crystal & case & method & remark & log10 of the first-order rate constant for molecular desorption in s⁻¹ at 150 °C & log10 of the first-order rate constant for molecular desorption in s⁻¹ at 250 °C \\
\hline
amorphous SiO2 with 4.1 OH per nm² & bis(cyclopentadienyl)dimethylhafnium adsorbed on a full inhibitor layer of trimethoxy(propyl)silane (bound by Si(nPr)(OMe)3 + H* → SiC5H13O2* + CH4O; 2.8 per nm²), 1.45 nm² cell & transition-state theory on HSE06-D3(BJ)//r2SCAN+rVV10 & not checked against measurements; one patch of a glass that a learned potential made; the slab has a lower form; with estimated vibrations & 11.5 & 12.7 \\